Simulation summary

| formula | space group | case | method | remark | result |
|---|---|---|---|---|---|
| TaNbCP | P-6m2 | (11-20) surface, 4.0 Å film | DFT (PBE) | doubtful: the cells may differ in a second way, such as a distortion that only some of them made, so their differences needn't come from the stated change | mean NN distance 2.225 angstrom; separation of the closest pair of atoms 2.040 angstrom |
| orthorhombic ordered MoS0.5Te1.5 | Pmc2_1, no. 26 | isolated sheet, 1-layer slab | rev-vdW-DF2 | - | mean NN distance 2.569 angstrom; thickness between the outermost atoms 3.769 angstrom; cell length a 3.435 angstrom; lattice parameter b 5.930 angstrom |
| tetragonal Ta2W2TiC5 | I4/mmm, no. 139 | (110) face, 4.4 Å thick | DFT (PBEsol) | - | mean NN distance 2.106 angstrom; z_max − z_min of the slab's atomic positions 2.237 angstrom; separation of the closest pair of atoms 2.068 angstrom |
| Cs2TiBrICl4 | I4mm | (100) surface, 3.7 Å film | DFT-LDA | - | mean NN distance 2.616 angstrom; z_max − z_min of the slab's atomic positions 3.251 angstrom; separation of the closest pair of atoms 2.316 angstrom |